DFT results

- cubic RbKZn$_{2}$F$_{6}$ (space group Fm$\bar{3}$m): HSE06 (remark: doubtful: it includes the strain energy of another functional's geometry) alloy formation enthalpy from the Pm$\bar{3}$m parent compounds KZnF$_{3}$ and RbZnF$_{3}$ 1.504 meV per atom